{"compound": "Sr2As7I", "space_group": "P21/m, monoclinic", "system": "interstitial hydrogen (H_i)", "method": "the study of a defect (r2SCAN, against HSE06's band edges)", "defect formation energy for a midgap Fermi level, minimized over the allowed atomic chemical potentials [eV]": 1.20, "H⁺ interstitial formation energy at the valence band edge [eV]": 0.46}
{"compound": "sodium gadolinium osmium silicide (NaGdOs3Si3)", "space_group": "P4/nmm, tetragonal", "method": "DFT-r2SCAN", "ΔEf [eV per atom]": -0.45}